Calculated properties

Crystal	Symmetry	System	Functional	Result
Cd3Ga2Te6	C2	-	r2SCAN+rVV10	mean atoms-in-molecules (AIM) basin volume for Cd 24.4 Å3; mean atoms-in-molecules (AIM) basin volume for Ga 18.2 Å3; mean atoms-in-molecules (AIM) basin volume for Te 41.9 Å3
Rb3Sc(OH)6	R-3c	-	r2SCAN meta-GGA	enthalpy of formation -1.72 eV atom⁻¹
MAB phase Mo2AlB2	-	-	r2SCAN meta-GGA	mean atoms-in-molecules (AIM) basin volume for Mo 15.4 Å3; mean atoms-in-molecules (AIM) basin volume for Al 6.8 Å3; mean atoms-in-molecules (AIM) basin volume for B 8.9 Å3
TiPd5Cu2	I4/mmm	-	r2SCAN meta-GGA	ε_2^inter(3 eV) 14; ε_2^inter(5 eV) 5.4
triclinic CaGe2O5	-	-	r2SCAN meta-GGA	ratio of bulk modulus to shear modulus 2.09; v_l 6.77 km/s; transverse sound velocity 3.66 km/s; average elastic wave velocity v_m 4.08 km/s; Debye temperature 541 K; theoretical minimum κ_L 1.6 W/m·K
TlAgHgBr4	P21/m	-	r2SCAN+rVV10	avg. Bader charge (Tl) 0.71 e; avg. Bader charge (Ag) 0.46 e; avg. Bader charge (Hg) 0.71 e; avg. Bader charge (Br) -0.47 e
barium scandium oxide Ba2ScO4	I4/mmm	-	r2SCAN meta-GGA	electric field gradient V_zz at Ba -5.09 ×10²¹ V/m²; EFG asymmetry parameter η at the Ba site 0.00; abs(C_Q) for Ba 29.0 MHz; frequency of the uppermost Ba NQR line 14.5 MHz; electric field gradient V_zz at Sc 1.00 ×10²¹ V/m²; EFG asymmetry parameter η at the Sc site 0.00
Ca-Rh-In compound CaRh4In3	P4/mmm	-	r2SCAN meta-GGA	enthalpy of formation -0.55 eV atom⁻¹
potassium sodium copper chloride KNa4Cu3Cl12	Im-3	-	r2SCAN meta-GGA	frequency of the uppermost Cl NQR line 17.2 MHz
Cu3TeS3F	R3m	-	r2SCAN meta-GGA	cell volume per atom 18.5 A^3/atom
Ca-Au compound CaAu7	Fm-3m	-	r2SCAN meta-GGA	ε_2^inter(3 eV) 4.6; ε_2^inter(5 eV) 5.8
AgZn8	C2/m	-	r2SCAN meta-GGA	N_4d(E_F) of Ag in states/(eV·Ag atom) 0.040; N_3d(E_F) of Zn in states/(eV·Zn atom) 0.006
BiOTeSe2	P4/nmm	-	r2SCAN meta-GGA	σ_abs/V for a small spherical nanoparticle in water at λ = 400–700 nm 24 μm²/μm³; σ_abs/V for a small spherical nanoparticle in water at λ = 700–1350 nm 4.0 μm²/μm³
Tl2ReBr4Cl2	C2/m	-	HSE06 hybrid DFT	calculated energy gap 2.38 eV
ScNiPb	P-62m	-	r2SCAN meta-GGA	avg. Bader charge (Sc) 1.52 e; avg. Bader charge (Ni) -0.91 e; avg. Bader charge (Pb) -0.61 e
lanthanum copper palladium oxide La2CuPdO6	R-3	-	r2SCAN meta-GGA	net spin moment 0.10 μB per atom
gadolinium chromium carbide Gd2Cr2C3	C2/m	-	r2SCAN meta-GGA	cell volume per atom 13.8 A^3/atom
platinum gallium bromide PtGa2Br8	C2/m	-	r2SCAN+rVV10	valence-band hole effective mass at an angle of 5° to a 3.5 m₀; b-axis hole effective mass 11 m₀; effective hole mass along a direction tilted 5° from the normal to the a–b plane 13 m₀
cobalt silicide Co5Si	Cmmm	-	r2SCAN meta-GGA	net spin moment 1.42 μB per atom
calcium copper scandium sulfide CaCuScS3	P2_1/m	-	r2SCAN meta-GGA	cell volume per atom 19.5 A^3/atom
potassium thallium tin bromide KTl2Sn2Br7	Imm2	-	r2SCAN+rVV10	d_NN(Sn–Br) 2.67 Å; d_NN(Tl–Br) 3.12 Å; d_NN(K–Br) 3.43 Å
zirconium iridium silicide Zr4IrSi	P4/mcc	-	r2SCAN meta-GGA	cell volume per atom 19.9 A^3/atom
lithium zinc oxide Li6ZnO4	P4_2/nmc	-	r2SCAN meta-GGA	shear modulus G 65.8 GPa; Young's modulus E 160 GPa; Poisson coefficient 0.22; crystal density 2.92 g/cc; inverse volume compressibility 94.8 GPa; universal anisotropic index 0.01
C11H8Cl2N2O2	P-1	-	r2SCAN+rVV10 shifted to the HSE06 gap	589 nm refractive index along an indicatrix axis inclined at 33° to a 1.63; 589 nm refractive index along an indicatrix axis inclined at 27° to b 1.85; refractive index at 589 nm at 25° to the c axis 1.97
Mo3RuBe8	P3m1	99Ru Mössbauer spectrum	r2SCAN meta-GGA	Ru isomer shift δ (vs. Ru metal) -0.10 mm/s; e²qQ for Ru -0.11 mm/s; electric field gradient V_zz at Ru -1.44 ×10²¹ V/m²; EFG asymmetry parameter η at the Ru site 0.00
calcium silver silicide Ca2AgSi	P2_1/m	-	r2SCAN meta-GGA	calculated energy gap 0.00 eV
Ba-Sr-Mg-Sn compound BaSrMg2Sn2	P-3m1	-	r2SCAN meta-GGA	450 nm reflectance 45 %; 550 nm reflectance 56 %; 633 nm reflectance 51 %; 650 nm reflectance 51 %
tantalum palladium nitride Ta4Pd2N	Fd-3m	-	r2SCAN meta-GGA	electric field gradient V_zz at N 0.62 ×10²¹ V/m²; EFG asymmetry parameter η at the N site 0.00; abs(C_Q) for N 0.306 MHz; frequency of the uppermost N NQR line 0.229 MHz
NiTeSe2	P1	-	r2SCAN meta-GGA	Se–Se nearest-neighbor distance 2.35 Å; d_NN(Ni–Se) 2.41 Å; d_NN(Ni–Te) 2.55 Å
barium copper phosphide BaCuP	P-6m2	-	r2SCAN meta-GGA	N_5d(E_F) of Ba in states/(eV·Ba atom) 0.13; N_3d(E_F) of Cu in states/(eV·Cu atom) 0.015; N_3p(E_F) of P in states/(eV·P atom) 0.042
zirconium iridium phosphide Zr2IrP	P2_1/m	-	r2SCAN meta-GGA	plasma energy ħω_p 3.29 eV; Fermi velocity v_F (rms) 3.53 ×10⁵ m/s; figure of merit ρ_0λ 17.7 ×10⁻¹⁶ Ω m²; minimum plasma frequency 2.66 eV; max. plasma freq. 3.78 eV; ρλ product along the best axis 14.9 ×10⁻¹⁶ Ω m²
potassium thallium tin bromide KTlSnBr6	P-31c	-	r2SCAN+rVV10	distance to the convex hull 79 meV atom⁻¹; atomisation energy per atom 2.79 eV atom⁻¹; crystal density 4.27 g/cc; E_form (SOC) -1.029 eV atom⁻¹